r2SCAN meta-GGA gives Cu on Zn's site next to interstitial H in wurtzite ZnO in P63mc (charge +1, Cs symmetry) a bond length H-O (at the defect) of 0.973 Å, a distance H···O (to the nearest acceptor that the defect's H faces) of 2.517 Å and a net spin moment of 1 μB.
PBEsol at r2SCAN's lattice gives a complex of an interstitial H atom and an interstitial H atom (Hᵢ–Hᵢ) in rutile (titanium(IV) oxide) (charge +2, C1 symmetry) (remark: the perfect host has unstable modes in r2SCAN) a bond length H-O (the shortest at the defect) of 0.996 Å, a distance H···O (to the nearest acceptor that the other of the defect's two H faces) of 2.014 Å, a bond length H-O (the 2nd shortest at the defect) of 0.997 Å and a distance H···O (to the nearest acceptor that one of the defect's two H faces) of 1.968 Å.
r2SCAN meta-GGA predicts that a complex of Al replacing Ga and an interstitial H atom (Al_Ga–Hᵢ) in indium gallium zinc oxide in No. 10 (Ga and Zn ordered in rows, charge +1, C1 but nearly Cs symmetry) has a bond length H-O (at the defect) of 0.969 Å, a distance H···O (to the nearest acceptor that the defect's H faces) of 2.106 Å, a mean distance from Al to 3 O neighbours (for the defect's Al) of 1.817 Å and a net spin moment of 0 μB.
r2SCAN meta-GGA predicts that a complex of Mg replacing Ga and an interstitial H atom (Mg_Ga–Hᵢ) in beta-gallium sesquioxide in No. 12 (charge 0, at a 6-fold site of Ga, C1 symmetry) has a bond length H-O (at the defect) of 0.979 Å, a distance H···O (to the nearest acceptor that the defect's H faces) of 1.91 Å and a net spin moment of 0 μB.
RPBE at r2SCAN's lattice gives a complex of Ga replacing In and an interstitial H atom (Ga_In–Hᵢ) in c-diindium trioxide (charge +1, C1 symmetry) a bond length H-O (at the defect) of 0.992 Å and a distance H···O (to the nearest acceptor that the defect's H faces) of 1.752 Å.